crystal, case, theory, remark, energy relative to AbA BcB stacking [meV per unit cell], interlayer spacing between the facing atomic planes [Å]
bilayer of H-MoSTe (Te-Mo-S from the bottom) on H-MoSTe (S-Mo-Te from the bottom) midway between AbA BcB and AbA CaC stacking, "bottom-up stacking notation, uppercase anions", rev-vdW-DF2, not checked against measurements; sensitive to the choice of valence shells, 15.08, 3.716